Computed values

Calculations on triclinic Tl2Ba2Mg11Sb2F34 [P-1, No. 2] with r²SCAN yield a magnetic moment of 0.00 μB per atom.
With HSE06, we obtain for Ba2SrCaIn2Sb2O12 [P1] a magnetic moment of 0.00 μB per atom.
With PBEsol, we obtain for CuAu-type ZrHg a magnetic moment of 0.00 μB per atom.
With r²SCAN, we obtain for TlCuHfS3 [Pnma] a magnetic moment of 0.00 μB per atom.
With r²SCAN, we obtain for monoclinic Sc5Hf2N7 [C2/m, No. 12] a magnetic moment of 0.00 μB per atom.
Calculations on orthorhombic PdAu2Si2Se6 [Pbam, No. 55] with r²SCAN+rVV10 yield a magnetic moment of 0.00 μB per atom.
With r²SCAN+rVV10, we obtain for trigonal Mg2GaSbTe2 [P3m1, No. 156] a magnetic moment of 0.00 μB per atom.
With r²SCAN+rVV10, we obtain for monoclinic Be2PH [Pm, No. 6] a magnetic moment of 0.00 μB per atom.
With PBEsol, we obtain for cubic MgTi3N4 [Pm-3m, No. 221] a magnetic moment of 0.00 μB per atom.
With r²SCAN, we obtain for tetragonal Li2La2Pr4Ga [I4/mmm, No. 139] (remark: 4f moments left out; the magnetic order is undecided) a magnetic moment of 0.06 μB per atom.
Calculations on Ti8C3N4 [C2/m] with r²SCAN yield a magnetic moment of 0.00 μB per atom.
Calculations on tetragonal Be3MnSe4 [I-42m, No. 121] with r²SCAN yield a magnetic moment of 0.00 μB per atom.
With r²SCAN, we obtain for MnGe2O6 [Pnnm] a magnetic moment of 0.00 μB per atom.
With r²SCAN, we obtain for triclinic Dy3BiO3 [P-1, No. 2] (remark: 4f moments left out) a magnetic moment of 0.00 μB per atom.
Calculations on Ca2VO4 [P21/c] with r²SCAN+U (remark: the magnetic order is undecided) yield a magnetic moment of 0.14 μB per atom.
With r²SCAN, we obtain for hexagonal Ti2Ta2PtC3 [P63/mmc, No. 194] a magnetic moment of 0.00 μB per atom.
Calculations on orthorhombic Fe2Al2SiB6 [Cmmm, No. 65] with PBEsol (remark: the magnetic order is undecided) yield a magnetic moment of 0.00 μB per atom.
Calculations on monoclinic Ga3AlTeSe3 [Cm, No. 8] with r²SCAN+D4 yield a magnetic moment of 0.00 μB per atom.
Calculations on hexagonal PrNiPbH2 [P63/mmc, No. 194] with r²SCAN (remark: 4f moments left out) yield a magnetic moment of 0.00 μB per atom.
Calculations on rhombohedral PoTe3O12 [R-3, No. 148] with r²SCAN yield a magnetic moment of 0.00 μB per atom.
Calculations on SmBiAl2Mo2O12 [Pc] with r²SCAN+U (remark: 4f moments left out) yield a magnetic moment of 0.00 μB per atom.
Calculations on cubic ZnBe3Te4 [P-43m, No. 215] with r²SCAN+rVV10 yield a magnetic moment of 0.00 μB per atom.
With r²SCAN, we obtain for rhombohedral Ba2ZrTeO6 [R3m, No. 160] a magnetic moment of 0.00 μB per atom.
With r²SCAN, we obtain for rhombohedral Ti3BeB5 [R32, No. 155] a magnetic moment of 0.00 μB per atom.
With SCAN, we obtain for Bi2Rh2O7 pyrochlore (remark: the magnetic order is undecided) a magnetic moment of 0.04 μB per atom.
With r²SCAN, we obtain for tetragonal Li2BeZnAs2 [I-42d, No. 122] a magnetic moment of 0.00 μB per atom.
Calculations on ScC [Pmmn] with PBEsol yield a magnetic moment of 0.00 μB per atom.
Calculations on rhombohedral K2C8(BH4) [R3m, No. 160] with PBEsol yield a magnetic moment of 0.00 μB per atom.
With PBEsol, we obtain for rhombohedral Li2BC [R3m, No. 160] a magnetic moment of 0.00 μB per atom.
Calculations on orthorhombic LiRhGeO4 [Imma, No. 74] with r²SCAN yield a magnetic moment of 0.00 μB per atom.
Calculations on tetragonal BeP2 [I41/amd, No. 141] with r²SCAN yield a magnetic moment of 0.00 μB per atom.
With r²SCAN, we obtain for tetragonal Cs5Ag2PO4 [P-42m, No. 111] a magnetic moment of 0.00 μB per atom.